Crystal  Symmetry  Case  Functional  Remark  Result
hydroxylated MgO(111) surface with 13.1 bridging OH groups per nm²  -  surface O atom (bonded to H and 3 Mg, and to Hf of the adsorbate; donating an H bond to Cl; 0.2 Å above the adsorbate-free surface's top heavy atom; one of 3 alike) beside intact adsorbed HfCl4, surface concentration Γ = 1.09 nm⁻²  r2SCAN on r2SCAN+rVV10 geometries  -  Bader charge on O in the ground state -1.43 e; QTAIM charge of O in the presence of the core hole, including the hole's charge -1.11 e; full span of initial-state O 1s XPS shifts within the set of like atoms (highest − lowest) 0.08 eV
the reaction CH2C(O)CHC(CH2)O* → CH2C(O)CHC(CH)O* + H* on Rh(111)  -  -  rev-vdW-DF2  this method missed its lab check  activation energy from the adsorbed reactant 1.13 eV
gas-phase reaction Zr(NMe2)4 + NH3 → Zr(NH2)(NMe2)3 + HNMe2  -  -  CCSD(T)//PBE0-D3(BJ)  not checked against measurements  reaction enthalpy at 298 K 9.7 kJ/mol
one N atom replacing one O atom in amorphous In-Ga oxide (In:Ga atomic ratio 1:1)  -  at the oxygen site bound to gallium at 1.88 and 1.93 Å and to indium at 2.17 Å before defect formation  DD-PBE0  a learned potential made the glass; not checked against measurements, and a related check on crystals missed; a single hole may be bound too weakly; one site in one model  U_eff -0.43 eV
amorphous InGaZnO4 (cooled at 270 K/ps)  -  In atom (bonded to 7 O; to 6 O without the defect; 2.92 Å from the defect) at interstitial H (charge -1; as a hydroxyl; nearest metals Zn at 2.3 Å, In at 2.5 Å, In at 2.6 Å, In at 2.7 Å and In at 2.9 Å)  DFT-r2SCAN  not checked against measurements; a learned potential made the glass; metals trap two of the electrons, and in HSE06 such forms are almost never as stable as charge +1; without the cell's charged background, about 0.2 eV higher per unit of positive charge; with the core hole its sign may differ  initial-state chemical shift of the In 1s binding energy from its mean in the defect-free film 0.02 eV; change in the atom's initial-state In 1s binding energy on introducing the defect 0.03 eV
otherwise H-terminated Si0.75Ge0.25(001)-(2×1), coherently strained to Si (−1.0% strain)  -  reaction Cl* + H* → HCl(g) (recombinative desorption) at the two atoms of one dimer (Si-Cl and Ge-H), 2.36 nm² slab cell  RPBE//r2SCAN+rVV10  r2SCAN+rVV10 missed its lab check on barriers; no saddle was found; one random arrangement of the alloy  energy barrier 1.99 eV
bare W(110) surface  -  full inhibitor layer of thiophene (bound by thiophene → C4H4S*), lateral cell area 1.48 nm², 2.7 molecules per square nanometre  r2SCAN+rVV10  -  widest opening diameter with the most weakly bound molecule removed 3.8 Å; vdW surface coverage fraction 0.85; diameter of the largest gap in the layer 2.5 Å; mean height of the topmost atoms of the molecules above the surface 3.0 Å
InP  F-43m  Fe on In's site at the intrinsic stacking fault on (111), charge 0, relative to its site in the bulk  HSE06 on r2SCAN geometries (VASP)  not checked against measurements  site energy at 0.4 Å from the fault center toward the cation face (hexagonal stacking) -0.006 eV; site energy E_site in hexagonal (ABA) stacking at a distance of 3.0 Å from the central plane of the fault in the anion-face direction -0.008 eV
rutile TiO2–SnO2 with (110) superlattice ordering  -  alternating 1 and 3 cation layers, stress-free, space group Pm, axes of the ideal rutile cell with a ≤ b  DFT (LDA)  the same calculation in r2SCAN+rVV10 missed its lab check; undoped rutile TiO2 comes out much too soft  soft-mode frequency (E ∥ a) 217 1/cm; soft-mode wavenumber along b 217 1/cm; frequency of the c-polarised soft phonon 73 1/cm; proportion of the ionic dielectric response along a arising from the soft phonon 0.16; fractional soft-mode contribution to ε_ion along b 0.16; soft-mode dielectric strength normalised to the sum over all polar phonons (E ∥ c) 0.47
amorphous Ga2O3  -  O atom (of a hydroxyl; neighbours Ga at 1.94 Å (which has 5 O), Ga at 1.97 Å (5 O); H at 0.968 Å; 0.97 Å from the defect) at interstitial H (charge +1; as a hydroxyl; nearest metals Ga at 2.4 Å, Ga at 2.5 Å, Ga at 3.0 Å, Ga at 3.3 Å and Ga at 3.4 Å)  r2SCAN with half a core hole  such values missed their lab check; a learned potential made the glass  change in oxygen K-edge X-ray absorption onset energy from that of the same atom without the defect 1.77 eV; centre-of-gravity shift of the O K-edge absorption spectrum with respect to the same atom in the defect-free cell 0.74 eV
Ga-Zn-O in the amorphous phase (Ga:Zn at. ratio 5:1)  -  Ga atom (neighbours O at 1.84, 1.88 and 1.89 Å; nearest metal Ga at 3.17 Å; 1.64 Å from the defect) with the most spin in its sphere at an O vacancy (charge +1; the missing O was bonded to 3 Ga; nearest metals Ga at 1.6 Å, Ga at 2.3 Å, Ga at 2.5 Å, Ga at 2.9 Å and Ga at 3.3 Å)  HSE06 on r2SCAN geometries  not checked against measurements; a learned potential made the glass; it may ionize in a larger cell; this method's Ga and In couplings were 30 to 70% too small in two measured radicals; the isotropic part lacks core polarization; this form is never the stable one in HSE06  ⁶⁹Ga isotropic HFC constant 3054 MHz; gallium-69 principal hyperfine value of least magnitude 2977 MHz; intermediate-magnitude principal component of the gallium-69 hyperfine interaction 2978 MHz; ⁶⁹Ga hyperfine tensor eigenvalue of greatest magnitude 3208 MHz
Ni(iPr-amd)2 adsorbed on Ni/Si-terminated NiSi(111) precovered with 2.6 Si per nm²  -  1.54 nm² cell, iPr-amd: N,N'-diisopropylacetamidinate  r2SCAN+rVV10//rev-vdW-DF2  the same calculation in rev-vdW-DF2 missed its lab check on clean surfaces; the surface itself rearranges; the layer rearranges into a higher form than its reference, and a lower one may exist; it binds differently on the clean surface  change in adsorption energy relative to the clean surface (positive = weaker binding) 0.31 eV
HCl on an initially clean (100) surface of TiN  -  coverage 0.86 per nm², reacted: split into Cl (on Ti) and H (on Ti), 1 Cl-H bond opened  vdW-DF2  -  d_min(Cl_ads-Ti_surf) 2.36 Å
a-In–Ga–Zn–O with cation ratio In:Ga:Zn = 1:3:6  -  O atom (bonded to 3 Ga; 3.19 Å from the defect) at interstitial H (charge -1; as H on metal; nearest metals Ga at 1.6 Å, Zn at 1.9 Å, Ga at 2.5 Å, Zn at 3.2 Å and Zn at 3.5 Å)  HSE06 on r2SCAN geometries  such values missed their lab check; a learned potential made the glass; usually not the lowest form at this charge  C_Q (e²qQ/h) of ¹⁷O 5.42 MHz
bare Mo(110)  -  reaction C4H10N* → C4H9N + H* at a full inhibitor layer of butylamine (bound by BuNH2 → C4H10N* + ½ H2; 5.9 per nm²), 1.54 nm² cell  r2SCAN+rVV10  this method missed its lab check on layers' densities and losses; a lower path may exist  energy barrier 0.96 eV
amorphous In-Ga-Zn oxide (In:Ga:Zn = 3:2:1)  -  In atom (bonded to 5 O; to 4 O without the defect; 2.76 Å from the defect) at interstitial H (charge -1; as a hydroxyl; nearest metals Ga at 2.4 Å, In at 2.8 Å, In at 2.9 Å, In at 3.1 Å and Ga at 3.1 Å)  LAK on r2SCAN geometries  such values missed their lab check, which had only other elements; a learned potential made the glass; metals trap two of the electrons, and in HSE06 such forms are almost never as stable as charge +1; includes a lasting rearrangement of the glass; the sign means little, as η is near 1  QCC C_Q for In-115 207 MHz
elementary step CHC(O)CHCCHC* + * → CCHCCHCO* + CH* on Ru(0001)  -  -  rev-vdW-DF2  not checked against measurements  energy change of the surface reaction, each species adsorbed on its own -0.79 eV
α-quartz silica  -  Si vacancy defect (Vac(Si)), charge -3, spin 1/2, about C1 symmetry, nucleus: Si with 4 O at 1.57 to 1.66 Å, 3.75 Å from the atom with the most spin  r2SCAN on HSE06 geometries  HSE06, which gave the structure, may spread the hole too far; the isotropic part lacks core polarization  A_iso(²⁹Si) -27.1 MHz; anisotropic ²⁹Si hyperfine constant b (A∥ = a + 2b) -4.79 MHz
SiH3Cl adsorbed on Si-terminated NiSi2(111)  -  -  rev-vdW-DF2  -  Si–H bond distance in the adsorbate 1.49 Å; Si–Cl bond distance in the adsorbate 2.08 Å
an isolated pair of neutral Mo and Re atoms  -  lowest electronic state found, positive if the Re end is positive  scalar-relativistic r2SCAN  -  electric dipole moment μ(r = 1.4 Å) -0.83 D; electric dipole moment μ(r = 1.5 Å) -0.58 D; electric dipole moment μ(r = 1.6 Å) -0.73 D; electric dipole moment μ(r = 1.8 Å) -1.01 D; electric dipole moment μ(r = 2 Å) -0.72 D
methyl-terminated OSG (SiCOH) with Me/Si ≈ 0.33 (Si30C10O55H30 cell)  -  reaction Si-CH3 + H2 → Si-H + CH4 of one molecule with one Si-CH3 bond, product geometry after breaking one typical 1.83 Å bond that joined the target Si (neighbors: 3 O, 1 C) to the leaving C (neighbors: 3 H, 1 Si, angles to this bond 110°, 111° and 112°)  r2SCAN+rVV10  the glass is a bond-switching model  internuclear distance r between the target silicon and the molecule's hydrogen atom that attacks it 1.46 Å
hydroxylated α-Al2O3(0001) surface with 15.3 bridging OH groups per nm²  -  band of the O-H stretch of hydrogen-bonded OH bonded to two Al (2 modes per cell) at the reacting site before the step O-H* + HfCl4 → O-HfCl3* + HCl, lateral cell size 1.4 nm²  r2SCAN+rVV10  not checked against measurements  per-cell infrared absorption intensity for light polarized normal to the surface 0.5 km/mol
the reaction Co(CH2CHCH2)* + H* → Co* + CH3CHCH2* on Si-terminated CoSi2(111)  -  -  harmonic transition-state theory on RPBE//rev-vdW-DF2  the saddle is only one stage's, and another may be higher; DFT didn't follow the whole path  log10 k_fwd (s⁻¹ per site, unit coverages) at 200 °C -2.6; log10 k_fwd (s⁻¹ per site, unit coverages) at 300 °C 0.0; log10 k_fwd (s⁻¹ per site, unit coverages) at 400 °C 1.8; log10 kb (s⁻¹ per site, unit coverages) at 300 °C 7.0
gallium nitride  -  Ga vacancy defect (Vac(Ga)), charge -1, spin 1, about Cs symmetry, nucleus: N with 3 Ga at 1.86 to 1.87 Å, 3.48 Å from the atom with the most spin, mean of 2 alike  DFT-HSE06  -  atomic p spin population ρp (PAW sphere) 0.046 electrons
NH2/NH-terminated amorphous Si3N4 (4.3 NH2/nm², 4.3 NH/nm²)  -  reaction N-[C2H6ClSi]* + MoCl5 → N-MoCl4* + [C2H6ClSi]Cl at a full inhibitor layer of dichlorodimethylsilane (bound by SiMe2Cl2 + H* → SiC2H6Cl* + HCl; 2.6 per nm²), less one molecule per cell,, 1.16 nm² supercell, gas pressure 10 Pa  transition-state theory on r2SCAN+rVV10  not checked against measurements; a structure isn't fully relaxed; from a constrained structure, not a true saddle; its edge-sharing tetrahedra may be unusually reactive; one patch of a glass that a learned potential made; the slab has a lower form; with estimated vibrations  log10 of the prefactor of the reaction from the adsorbed state in s⁻¹ at 400 °C 13.2; log10 of the rate constant from the adsorbed state in s⁻¹ at 400 °C -20.3
polar o-ZrO2 with 18.8% of the cations replaced by Sn  -  stress-free, single Zr26Sn6O64 special quasirandom structure, collective polarization reversal through the nonpolar tetragonal intermediate  DFT (LDA)  the same calculation in r2SCAN+rVV10 missed its lab check; real films switch at far lower fields  forward intrinsic coercive field (maximum-slope estimate from the switching path) 9.6 MV/cm; intrinsic coercive field from the maximum slope of the switching path, backward 8.8 MV/cm
monoclinic (P21/c) ZrO2 with Ga on 3.12% of the cation sites and Nb on 3.12% of the cation sites  -  stress-free, one quasi-random Zr30GaNbO64 cell  DFT-PBEsol  not checked against measurements  smallest pseudocubic lattice constant 5.115 Å; middle pseudocubic lattice parameter 5.189 Å; longest pseudocubic lattice constant 5.296 Å
silicon carbide  No. 186  shear displacement of 1/3[1-100] across the (0001) slip plane, 6H polytype, glide set, n = 10×10²⁰ cm⁻³ (free electrons)  DFT-r2SCAN  -  modulus of the Burgers vector for this slip 1.777 Å
(100) 180° domain wall in orthorhombic Pca21 HfO2  -  with the tetragonal pattern reversed and the polar layers in register, strained across the polar axis by 0% along a and -1.5% along b  DFT-r2SCAN  not checked against measurements  domain-wall energy 254 mJ/m²; energy barrier for rigid translation of the entire wall by one step, O crossing the cation plane 33.6 mJ/m²; polarisation change across the domain wall, with oxygen crossing the cation plane 137.4 μC cm⁻²
transformation of Zr(OH)3(OSi(OH)3) into Si(OH)4 and ZrCl(OH)3 by reaction with HCl under aqueous conditions  -  undissociated species, c = 1 mol/L, pure H2O as implicit solvent only  PBE0-D3(BJ)/SMD//B3LYP-D4  checked against only a few measurements  Gibbs free energy change for the reaction at 25 °C -32.3 kJ/mol
electron-impact ion-pair formation from gas-phase C2H4 giving C2H3⁺ and H⁻  -  parent molecule: ethylene  PBE0-D3(BJ)//ωB97X-D3(BJ)  not checked against measurements  minimum energy thermochemically required for the reaction at 0 K 12.67 eV
gallium arsenide  -  As vacancy defect (Vac(As)), charge +2, spin 1/2, about C3v symmetry, nucleus: As with 4 Ga at 2.41 to 2.48 Å, 2.41 Å from the atom with the most spin, mean of 3 alike  r2SCAN on HSE06 geometries  this charge is never the stable one  ⁷⁵As nuclear quadrupole coupling constant 36.8 MHz; atomic spin population (Voronoi partitioning) 0.017 electrons